1. uncovered Mo(110) vs. NH2/NH-terminated amorphous Si3N4 (4.3 and 4.3 per nm² respectively), initial uptake of bis(tert-butylimido)bis(dimethylamido)molybdenum after the inhibitor (dimethylamino)trimethylsilane (100 Pa; a layer with a one-molecule gap in each cell wherever it stays), gas-phase precursor at a pressure of 10 Pa: transition-state theory on r²SCAN+rVV10 (no better than guessing on published processes) (remark: this method missed its lab check on sticking probabilities; first steps on ideal surfaces, not a film's selectivity; one patch of a glass that a learned potential made; the slab has a lower form; this approach missed its lab check on selectivity; uptake on Mo(110) may be too high) log10 of the uptake rate ratio of Mo(110) to Si3N4 at 150 °C 4.6, log10 of the uptake rate ratio of Mo(110) to Si3N4 at 250 °C 5.5, log10 of the uptake rate ratio of Mo(110) to Si3N4 at 350 °C 6.0
2. Ag_Co in CoAl(110) (Al/Co-terminated, site depth 2.1 Å): RPBE on rescaled rev-vdW-DF2 geometries (remark: the same calculation in rev-vdW-DF2 missed its lab check on pure metals; run without spin, though it may be magnetic) formation energy of substitutional Ag on the Co site, referenced to solid Ag and ferromagnetic solid Co 1.45 eV, segregation energy relative to the equivalent site 4.1 Å below the surface (negative if this site is favored) -0.52 eV
3. amorphous SiO2 with 4.1 OH groups per square nanometer, reaction O-H* + (O)2Zr(NMe2)2* → (O)3Zr(NMe2)* + HNMe2 (later ligand exchange; following O-H* + Zr(NMe2)4 → O-Zr(NMe2)3* + HNMe2 and then O-H* + O-Zr(NMe2)3* → (O)2Zr(NMe2)2* + HNMe2; the grafted Zr is bonded to two O of the surface), 1.45 nm² slab cell: HSE06-D3(BJ)//r²SCAN+rVV10 (remark: r2SCAN+rVV10 missed its lab check on barriers; may be largely strain; no saddle was found; one patch of a glass that a learned potential made) ΔE‡_overall, largest rise from any state to a subsequent one, desorption step included 0.99 eV
4. bare CoSi2(111) slab whose topmost trilayer is Si–Co–Si, C atom (bonded to 3 H and Al, and to Co of the surface) of intact adsorbed AlMe3, surface coverage 0.91 nm⁻²: r²SCAN ΔSCF on r²SCAN+rVV10 geometries (remark: not checked against measurements; at best metastable, as a reacted form is lower) C 1s core-electron binding energy shift (ΔCEBE) relative to C attached to 3 H and Al in an isolated Al(CH3)3 molecule, once the adsorbate-free surface's work function is added -0.44 eV, initial-state part of the C 1s shift (relative to C bonded to 3 H and Al in gaseous AlMe3, after adding the adsorbate-free surface's work function) 2.57 eV, final-state (screening) part of the C 1s shift (relative to C bonded to 3 H and Al in gaseous AlMe3, after adding the adsorbate-free surface's work function) -3.01 eV
5. Ga segregated to a substitutional site at the Σ5 (210)[001] STGB in fcc Al, gallium at an areal density of one atom per 0.18 nm² of interface, tensile loading normal to the interface at 0 K, no transverse strain allowed, 32-site bicrystal with a minimum width of 4.0 Å and interfaces 15 Å apart: DFT (PBEsol) (remark: not checked against measurements) ideal tensile strength change Δσ_max/σ_max(clean GB) -19.3 %
6. Mo (110), bare, MoO2Cl2 adsorbed on a full inhibitor layer of acetic acid (bound by AcOH → C2H3O* + O* + ½ H2; 3.9 per nm²), less one molecule per cell,, lateral cell area: 1.54 nm²: optB88-vdW//r²SCAN+rVV10 (remark: not checked against measurements) adsorption energy of the intact molecule, negative when bound -2.30 eV
7. the gas-phase dissociative electron attachment e⁻ + BH2Br → BHBr⁻ + H: CCSD(T)//ωB97X-D3(BJ) (remark: not checked against measurements) reaction threshold energy from thermochemistry at 0 K 3.47 eV
8. gas-phase ion-pair process e⁻ + B(NH2)3 → B(NH2)2⁺ + NH2⁻ + e⁻: r²SCAN-D4//ωB97X-D3(BJ) (remark: not checked against measurements) reaction threshold energy from thermochemistry at 0 K 10.43 eV
9. gas-phase reaction ZnH(NHtBu) → Zn + tBuNH2: ωB97M(2)//PBE0-D3(BJ) (remark: not checked against measurements) molar enthalpy of reaction, Δ_rH_m, at 298 K 9.4 kJ/mol
10. the aqueous conversion of [Ru(C6H5O2)(H2O)4]²⁺ (octahedral, doublet, ligand bound by 1 phenolic O and 1 phenolic OH, protonated at coordinated phenolic O) to [Ru(C6H6O2)(OH)(H2O)4]²⁺ (octahedral, doublet, ligand bound by 1 phenolic OH, protonated at coordinated phenolic O and phenolic O), balanced by liquid water; ligand, in any protonation state: catecholate: LC-ωPBE-D3(BJ)/SMD//B3LYP-D4 with no outer waters (remark: not checked against measurements) standard Gibbs energy difference (products − reactants) at 25 °C 43.1 kJ/mol
11. cubic O3Sc2 [No. 206], Sc-site La, substitutional 8a site bonded to 6 O, mean bond length at the site 2.12 Å, chemical-potential limit that minimises the formation energy, μ_La − μ_La(elemental) = -7.85 eV, μ_Sc − μ_Sc(elemental) = -8.01 eV: r²SCAN with HSE06 band edges + a polaron self-interaction correction (remark: not checked against measurements) ΔEf(q = +1) with the Fermi energy at the VBM 0.94 eV
12. surface step IrF6* + AlH3* → IrF5* + AlH3F* on the Al/Ir-terminated (110) face of IrAl: RPBE//rev-vdW-DF2 (remark: this method puts whole depositions too far uphill; the surface itself rearranges; a bond is so stretched that an adsorbate may be little more than its pieces) energy change of the surface reaction, each species adsorbed on its own -3.39 eV
13. the reaction SiHBr3* → SiBr3* + H* on Si-terminated C49-TiSi2(021) (axes a < c < b): optB88-vdW//rev-vdW-DF2 (remark: the same calculation in rev-vdW-DF2 missed its lab check) Ea from the adsorbed reactant 0.18 eV, transition-state energy relative to the gas-phase reactant -0.36 eV
14. 4H-SiC [P63mc], As on Si's site next to a vacancy of C, in its lowest form at each charge: hybrid DFT (HSE06) (remark: not checked against measurements) Ω_rel for q = +1 with EF at the valence-band maximum 1.1 Å³, relaxation volume for q = +1, EF at the CBM 1.5 Å³, biaxial strain coefficient of the formation energy ((001) plane, tensile strain positive) in charge state +1, Fermi energy at the valence-band maximum 129 meV/%, first derivative of the defect formation energy with respect to tensile strain, [100] uniaxial stress, q = +1, Fermi level pinned at the top of the valence band 51 meV/%
15. gas-phase ion-pair formation e⁻ + B(NHMe)3 → B(NHMe)2⁺ + NHMe⁻ + e⁻: CCSD(T)//ωB97X-D3(BJ) (remark: not checked against measurements) reaction threshold energy from thermochemistry at 0 K 10.00 eV
16. W [No. 229], free-standing (110) nanofilm (thickness 0.9 nm), [1-1-1] transport, 4 ML slab, 300 K: PBEsol on rescaled r²SCAN geometries (remark: not checked against measurements) ballistic Landauer conductance per unit width at μ − EF = -0.2 eV 15.9 G₀/nm, ballistic Landauer conductance per unit width at μ − EF = -0.1 eV 15.9 G₀/nm, ballistic Landauer conductance per unit width at μ − EF = +0.1 eV 16.6 G₀/nm, ballistic Landauer conductance per unit width at μ − EF = +0.2 eV 17.8 G₀/nm
17. wurtzite GaN [P63mc], Zn on Ga's site, charge -1, no free-carrier scattering, 1e20 defects/cm³: HSE06 (partly with r²SCAN force constants) + T-matrix and Boltzmann transport (remark: the same calculation in r2SCAN missed its lab check on dopants that give free carriers; the defect's scattering is probably a little low) lattice thermal conductivity perpendicular to the c axis at 300 K 192 W/(m K), phonon thermal conductivity parallel to the c-axis at T = 300 K 186 W/(m K)
18. gas-phase reaction Ru(C2H5)Cp(CO)2 + Si(NH2)4 → Ru(NHSi(NH2)3)Cp(CO)2 + C2H6, second reactant: a molecular model of an amino group; surface modeled: silicon nitride: ωB97X-D3(BJ) Ru-N distance (new bond, first product) 2.07 Å, Mayer bond order of the first product's new ruthenium–nitrogen bond 0.75, Hirshfeld charge q(Ru) in the first product 0.39 e, new H–C bond length in the second product 1.10 Å, Mayer bond order of the new H-C bond in the second product 0.98
19. β-N4Si3, N antisite on the Si site, spin magnetic moments of 0 and 1 μB in charge states -3 and -4, respectively, metastable in charge state -3: HISS (remark: a lower electronic state was found; one charge is never the lowest (negative U); the same atoms are lower as another defect; an unsure charge correction; from an extrapolated curve; such values missed their lab check) structural relaxation energy of the q = -4 state from the atomic positions of the q = -3 state 4.23 eV
20. the aqueous reaction HCl + In(OH)2(SbH2)(H2O) → InCl(OH)2(H2O) + SbH3, undissociated molecules at 1 mol/L in pure water, no explicit solvent: r²SCAN-D4/SMD//B3LYP-D4 (remark: checked against only a few measurements) reaction free energy at 25 °C -32.9 kJ/mol
21. one N atom replacing one O atom in a-In2O3, O site, d(O–In) = 2.12, 2.15, 2.17, 2.47 Å in the pristine structure: DFT (r2SCAN) (remark: a learned potential made the glass; not checked against measurements, and a related check on crystals missed; one site in one model) O vacancy filling energy relative to ½N2 (q = 0 empty, q = -1 filled, EF at the CBM, negative if exothermic) 1.11 eV, O vacancy filling energy relative to ½N2 (q = +2 empty, q = -1 filled, EF at the CBM, negative if exothermic) 2.20 eV
22. intact O2 molecule in the interstitial space of amorphous In–Ga–Zn oxide (In/Ga/Zn = 2/1/1): DD-PBE0 (remark: a learned potential made the glass; not checked against measurements, and a related check on crystals missed) s.d. of the 0/-2 charge transition level (CTL) among sites beside voids 0.29 eV, s.d. of the 0/-1 charge transition level (CTL) among sites beside voids 0.34 eV, s.d. of the -1/-2 charge transition level (CTL) among sites beside voids 0.39 eV
23. amorphous multicomponent oxide with In, Ga and Zn cations in a mole ratio of 1:3:2, O atom (bonded to 2 Ga and 1 Zn; 3.07 Å from the defect) at an O vacancy (charge 0; the missing O was bonded to 2 Ga and 1 Zn; nearest metals Ga at 1.5 Å, Ga at 1.8 Å, Zn at 2.7 Å, Ga at 3.4 Å and Zn at 3.5 Å): DFT (r2SCAN) (remark: not checked against measurements; a learned potential made the glass; with the core hole its sign may differ) initial-state O 1s core-level binding energy shift relative to the O average in the defect-free film -0.18 eV, initial-state O 1s core-level binding energy shift relative to the same atom in the defect-free structure 0.31 eV
24. the reaction cyclo[CH(O)CHCHCHCH]* → (Cp)* + O* on Rh(111): optB88-vdW//rev-vdW-DF2 (remark: the same calculation in rev-vdW-DF2 missed its lab check) Ea from the adsorbed reactant 0.56 eV
25. ZrS⁻ + S dissociation channel of electron attachment to an isolated ZrS2 molecule: B2GP-PLYP-D3(BJ)//ωB97X-D3(BJ) (remark: not checked against measurements; spin-contaminated) reaction threshold energy from thermochemistry at 0 K 3.88 eV
26. the reaction SiH2N(CH3)2* → SiHN(CH3)2* + H* on Ni/Si-terminated NiSi(111): RPBE//rev-vdW-DF2 (remark: not checked against measurements) energy change of the surface reaction, each species adsorbed on its own -0.40 eV
27. single W atom adsorbed on a suspended 2H-WTe2 monolayer: rev-vdW-DF2 (remark: the same atoms are lower as another defect; not checked against measurements) uncharged-defect formation energy (μ_W from bulk bcc W) 7.25 eV
28. A-type La2O3, interstitial C: DD-RSH-CAM (remark: r2SCAN misplaces the host's 4f levels; a lower state may be missing; a charge may not be stable; the host's gap may be too wide; this method missed its lab check) (0/−) CTL above the VBM 4.45 eV, (0/−) CTL below the CBM 1.84 eV, (−/2−) CTL above the VBM 4.63 eV, (−/2−) CTL below the CBM 1.65 eV
29. Ru (0001), bare, reaction EtI → I* + C2H5* (EtI = iodoethane), lateral cell area: 1.01 nm²: optB88-vdW//r²SCAN+rVV10 (remark: r2SCAN+rVV10 missed its lab check on barriers; its electronic state is in doubt) Ea from the adsorbed state 0.18 eV, transition-state energy relative to the separated reactants -1.18 eV
30. single gas-phase pair of neutral Ca and Se atoms, lowest-lying state found, measured from the free-atom dissociation limit: scalar-relativistic MP2 (remark: not checked against measurements; less sure, as one determinant describes the pair poorly) potential energy of interaction with the atoms 1.3 Å apart 35.53 eV
31. (Mg, Sb) co-doped rutile TiO2 with 1 Mg and 2 Sb on Ti sites in 8 formula units, stress-free Imm2 phase, lowest-energy configuration sampled, parent rutile axes ordered a ≤ b: DFT (PBEsol) (remark: not checked against measurements; the cell is polar, so this may be a frozen ferroelectric's response; its symmetry isn't settled; undoped rutile TiO2 comes out much too soft; includes local shifts around the defects) ionic polarisation using formal charges 5.3 μC/cm²
32. hcp Co [P63/mmc], Mn on Co's site: RPBE local moment of the impurity atom -2.9 μ_B, change in total magnetic moment due to the defect -6.3 μ_B